{"formula": "bare monoclinic HfO2(001)", "case": "surface Hf atom (bonded to 6 O; 0.8 Å below the adsorbate-free surface's top heavy atom) beside intact adsorbed pyridine, coverage 0.95 per nm²", "xc": "PBEsol ΔSCF on r2SCAN+rVV10 geometries", "remark": "its lab check passed, but had no case like this; the surface is metastable, as it has a lower form; a bond of the surface opens; less sure for a transition metal in a compound", "Hf 4f7/2 relative binding energy (substrate line set to zero) [eV]": -0.17}